Simulation summary

Ti3RuAl3Sn2 (P-62m) was studied in optB88-vdW, where its D(E) averaged from about 0.2 eV below to about 0.2 eV above EF equals 0.737 states/eV per atom.
Sr2CoAuP (P4/mmm) was studied in PBEsol+DMFT, where its maximum dynamically screened moment of a d shell in the paramagnetic state equals 1.349 μ_B and its largest instantaneous d-shell moment m_inst equals 1.681 μ_B.
Within TASK, tetragonal IrV (+3.6% shear strain between [110] and [001]) is found to have a computed bandgap of 0.0 eV.
Within GFN1-xTB (tight binding), ordered Ge0.2Si0.8 (C2/m) is found to have a volume per atom of 22 Å³/atom.
CuRu2 (P-6m2) was studied in PET-OMat-S (machine-learned potential), where its volume per atom equals 13 Å³/atom.
MgGa2SiN4 (I-42m) was studied in PBEsol, where its formation energy per atom equals -0.9 eV per atom.
Ta2W2C3 (C2/m) was studied in r2SCAN, where its frequency of the lowest Γ-point optical mode (negative values denote imaginary frequencies) equals 113.6 cm-1.
Within RPA@r2SCAN, GaPd2La (R-3m) is found to have a formation energy per atom of -0.8 eV per atom.